We ran PET-OMat-S (machine-learned potential) on tetragonal NiOsPt2 [P4/mmm] and found that its formation energy from the elements is 0.17 eV/atom. We ran GGA-PBEsol on Hf3Ti2NbN6 [Amm2] and found that its formation energy from the elements is -1.76 eV/atom. When trigonal B5Ga3N6P2 [P3m1] is calculated with rVV10, the formation energy from the elements is 0.15 eV/atom. When ZrGe3O8 [C222] is calculated with GGA-PBE (remark: doubtful: it includes the strain energy of another functional's geometry), the formation energy from the elements is -1.95 eV/atom. We ran GGA-PBEsol on monoclinic BiSe4V [P2_1/m] (P21 starting geometry) and found that its formation energy from the elements is -0.32 eV/atom. We ran GGA-PBE on a 2D sheet of MoNbS6W and found that its formation energy from the elements is -0.91 eV/atom. We ran PW91 on hexagonal Au4GeMg [P-6m2] and found that its formation energy from the elements is -0.20 eV/atom. We ran MACE-MPA-0 (machine-learned potential) on trigonal CHgOTi [P3m1] and found that its formation energy from the elements is -0.51 eV/atom. We ran GGA-PBEsol on GdRu2Ge2 [I4/mmm] and found that its formation energy from the elements is -0.66 eV/atom. When monoclinic C5Si7 [Cm] is calculated with PET-MAD-S 1.6 (machine-learned potential), the formation energy from the elements is 0.32 eV/atom. We ran GGA-PBE on tetragonal KO2SV [P4mm] and found that its formation energy from the elements is -1.70 eV/atom. When tetragonal HgKNaTe2 [P-4m2] is calculated with GGA-PBEsol, the formation energy from the elements is -0.43 eV/atom.